Calculated properties

Q: What does r2SCAN give for B2 MnNi (Pm3̄m)?
A: The a is 2.920 Å.
As measured, it has a = 2.97 Å (β, cubic, powder, precipitate isolated from aged Fe-Ni-Mn martensite, X-ray diffraction).